First-principles data

Formula & Symmetry & Theory & Result \\
\hline
La$_{4}$Zr$_{3}$O$_{12}$ & No. 2 & DFT (r2SCAN) & bulk over shear modulus 2.47; longitudinal sound speed 6.17 km/s; transverse sound speed 3.16 km/s; mean sound speed 3.54 km/s; Debye temperature 430 K; minimum lattice thermal conductivity 1.2 W/(m K) \\
C$_{13}$H$_{14}$BrNO$_{4}$ & No. 5 & hybrid DFT (HSE06) & computed band gap 3.77 eV \\
NiReF6 & P-1 & r2SCAN+U+rVV10 & computed least direct gap 2.55 eV; computed band gap with spin-orbit coupling 2.19 eV \\
Sb$_{2}$OF$_{8}$ & No. 13 & r2SCAN+rVV10 & mean Bader charge (Sb) 3.32 e; mean Bader charge (O) -1.22 e; mean Bader charge (F) -0.68 e \\
Ca2CuZn3Ga4 & P-4m2 & DFT (r2SCAN) & interband ε2 (0.5 eV) 40; interband ε2 (0.75 eV) 34; interband ε2 (1 eV) 17; interband ε2 (1.25 eV) 14; interband ε2 (1.5 eV) 16; interband ε2 (2 eV) 13 \\
Li$_{4}$CuOsO$_{6}$ & No. 5 & DFT (r2SCAN) & magnetisation 0.11 T \\
Cu2CdGeTe4 & I-42m & r2SCAN+rVV10 shifted to the HSE06 gap & refractive index at long wavelengths 3.53; electronic permittivity 12.4; refractive index at 589 nm 2.96; birefringence at long wavelengths 0.204; birefringence at 589 nm 0.187; onset of direct absorption at 1 per μm 0.76 eV \\
Y2PtAuGa4 & Amm2 & DFT (r2SCAN) & nearest neighbours (Ga–Ga) 2.56 Å; nearest neighbours (Pt–Ga) 2.64 Å; nearest neighbours (Au–Ga) 2.68 Å; nearest neighbours (Y–Pt) 2.95 Å; nearest neighbours (Y–Au) 2.97 Å \\
KEu(CO$_{3}$)$_{2}$ & No. 15 & DFT (r2SCAN) & site moments (Eu) 6.02 μB \\
SrCo$_{3}$O(PO$_{4}$)$_{3}$ & No. 11 & r2SCAN+U & field gradient Vzz (Sr) -4.28 ×10²¹ V/m²; field gradient's asymmetry (Sr) 0.62; quadrupole coupling size (Sr) 31.6 MHz; highest NQR line (Sr) 5.09 MHz \\
chromium antimonate (CrSbO$_{4}$) & No. 14 & r2SCAN+U & mean Bader basin volume (Cr) 7.8 Å³; mean Bader basin volume (Sb) 8.8 Å³; mean Bader basin volume (O) 12.1 Å³ \\
Ti$_{4}$BiN & No. 63 & DFT (r2SCAN) & electrons per atom (filled shells, Ti 3d) 2.8; band centre from the Fermi level (filled shells, Ti 3d) -1.81 eV; electrons per atom (filled shells, Bi 6s) 1.7; band centre from the Fermi level (filled shells, Bi 6s) -11.88 eV; electrons per atom (filled shells, Bi 6p) 3.9; band centre from the Fermi level (filled shells, Bi 6p) -3.58 eV \\
TaMoSe$_{2}$S$_{2}$ & No. 187 & r2SCAN+rVV10 & field gradient Vzz (Ta) -15.9 ×10²¹ V/m²; field gradient's asymmetry (Ta) 0.00; quadrupole coupling size (Ta) 1221 MHz; highest NQR line (Ta) 262 MHz; field gradient Vzz (Mo) -7.08 ×10²¹ V/m²; field gradient's asymmetry (Mo) 0.00 \\
In$_{4}$Bi$_{3}$ & No. 148 & r2SCAN+rVV10 & plasma frequency 4.35 eV; rms Fermi velocity 7.09 ×10⁵ m/s; resistivity times mean free path 19.7 ×10⁻¹⁶ Ω m²; lowest plasma frequency 3.46 eV; highest plasma frequency 4.73 eV; resistivity times mean free path along best axis 17.2 ×10⁻¹⁶ Ω m² \\
LuCuO3 & Pnma & DFT (r2SCAN) & electrons per atom (filled shells, O 2p) 4.9; band centre from the valence band top (filled shells, O 2p) -2.72 eV \\
AgV$_{3}$O$_{8}$ & No. 164 & DFT (r2SCAN) & nearest neighbours (V–O) 1.61 Å; nearest neighbours (Ag–O) 2.54 Å \\